Simulation summary

Ge(110) surface with H termination, reaction GeH3(g) + H* → GeH4(g) (abstraction by a radical) at a surface Ge atom, surface supercell of 1.36 nm²
functional: HSE06-D3(BJ)//r²SCAN+rVV10 with a ωB97M-V cluster correction
remark: not checked against measurements
E(separated products) − E(separated reactants): -0.57 eV
energy of the adsorbed products relative to the separated reactants, before desorption: -0.78 eV
energy needed to release the adsorbed product into the gas phase: 0.22 eV

ZB GaAs, As vacancy complexed with C replacing As, charge 0, C1 symmetry, local vibrational mode: the 3rd highest of 3, mainly a stretch of Ga-C
functional: r²SCAN
fraction of the mode's kinetic energy localized on the defect's C atom: 0.93
fraction of the mode's kinetic energy on a Ga atom 2.08 Å from the defect's C atom: 0.04
angle of the mode eigenvector to a ⟨111⟩ axis at the defect's carbon atom: 10 °

atomic hydrogen adsorbed on the Si–Ti-terminated (0001) surface of Ti5Si3, 2.1 H/nm², most stable site
functional: RPBE on rescaled rev-vdW-DF2 geometries
remark: the same calculation in rev-vdW-DF2 missed its lab check on pure metals
ΔE_ads for ½ H2(g) + * → H* (negative if exothermic): -1.17 eV

amorphous InGaO_x (In/Ga = 1/1), O atom (neighbours Ga at 1.89 Å (which has 4 O), Ga at 1.93 Å (4 O), Ga at 1.97 Å (5 O); 2.45 Å from the defect) at an O vacancy holding two H (charge 0; as two H on metals; the missing O was bonded to 3 Ga; nearest metals Ga at 1.6 Å, Ga at 2.1 Å, Ga at 2.4 Å, In at 3.3 Å and Ga at 3.4 Å)
functional: LAK ΔSCF on r²SCAN geometries
remark: not checked against measurements; a learned potential made the glass; includes a lasting rearrangement of the glass
O 1s core-level shift (CLS) from the mean O binding energy in the pristine film: 1.03 eV

a-InGaZnO (In:Ga:Zn = 1:3:6), O atom (bonded to 2 Ga and 1 Zn at 1.84 to 1.99 Å), pristine, quenched model 7
functional: LAK on r²SCAN geometries
remark: such values missed their lab check; a learned potential made the glass
¹⁷O quadrupole coupling C_Q (eQV_zz/h): 4.82 MHz

alpha-quartz GeO2 (P3121, #152), Y replacing Ge complexed with Y replacing Ge, charge -1, spin 1/2, about C1 symmetry, nucleus: Ge with 5 O at 1.78 to 1.93 Å, 1.81 Å from the atom with the most spin
functional: PBEsol on HSE06 geometries
remark: this charge is never the stable one
CQ(⁷³Ge): 34.1 MHz
spin-up minus spin-down electron count in the atom's Voronoi cell: -0.014 electrons

the reaction Si3H8* → SiH3SiH2SiH2* + H* on Si-terminated MnP-type RhSi(011) (axes b < a < c) precovered with 8.8 Cl per nm², 1.58 nm² cell
functional: optB88-vdW//rev-vdW-DF2
remark: the same calculation in rev-vdW-DF2 missed its lab check on clean surfaces' barriers; the barrier may be too low, as DFT didn't follow the whole path; the clean surface was searched harder than the layer
change in apparent activation energy relative to the clean surface, both measured from the gas phase: 0.36 eV

cubic intermetallic NiAl (Pm-3m, #221), Be replacing Ni, chemical potentials bounded by the elemental phases or spontaneous vacancy formation, competing compounds not considered
functional: r²SCAN
remark: not checked against measurements
dissolution energy of Be from bulk Be (Ni-rich): 1.32 eV
dissolution energy of Be from bulk Be (Al-rich): 0.26 eV